{"formula": "surface decomposition of CF2C(O)CHC(CF3)O* to CF3CCHC(CF2)O* + O* on the Al termination of θ-CuAl2(001)", "xc": "harmonic transition-state theory on r²SCAN+rVV10//rev-vdW-DF2", "remark": "the same calculation in rev-vdW-DF2 missed its lab check on barriers; further bonds break past the saddle", "log10 of the forward rate constant in s⁻¹ (200 °C)": 10.1, "log10 of the forward rate constant in s⁻¹ (300 °C)": 10.6, "log10 of the forward rate constant in s⁻¹ (400 °C)": 11.0, "log10 of the backward rate constant in s⁻¹ (300 °C, per site at unit coverages)": -3.6}
{"formula": "Al(C2H5)I2* → AlI2* + C2H5* on Al-terminated Al3Ti(110)", "xc": "harmonic transition-state theory on optB88-vdW//rev-vdW-DF2", "remark": "the same calculation in rev-vdW-DF2 missed its lab check on barriers", "log10 of the forward rate constant in s⁻¹ (200 °C)": 8.6, "log10 of the forward rate constant in s⁻¹ (300 °C)": 9.2, "log10 of the forward rate constant in s⁻¹ (400 °C)": 9.7, "log10 of the backward rate constant in s⁻¹ (300 °C, per site at unit coverages)": 10.7, "log10 of the reaction probability per collision from the gas (300 °C)": 0.0}